Simulation summary

| Compound | Symmetry | Case | Functional | E_surf [J m⁻²] |
|---|---|---|---|---|
| ordered NbAs0.5P0.5 | Imm2 | (010) facet, 3.4 Å slab | PET-MAD-S 1.6 (machine-learned potential) | 1.96 |